HSE06 ΔSCF on r2SCAN+rVV10 geometries gives a surface O atom (bonded to H and Hf, and to Si of the adsorbate; 1.3 Å below the adsorbate-free surface's top heavy atom) beside intact adsorbed SiH2 on am-HfO₂ with a surface OH concentration of 6.7 per nm² (at a coverage of 0.84/nm²) (remark: its lab check passed, but had no case like this; one small patch, and a learned potential made the glass; at best metastable, as a reacted form is lower; a bond of the surface opens) a core-level O 1s binding energy (from the vacuum level of the adsorbate-free surface, calibrated to one measured line) of 537.01 eV and a core-level O 1s binding-energy shift (relative to the substrate's own line) of 2.66 eV.